Formula; Symmetry; Theory; Cell volume per atom [Å³ per atom]
AuInO2; R-3m; MACE-MPA-0 (machine-learned potential); 16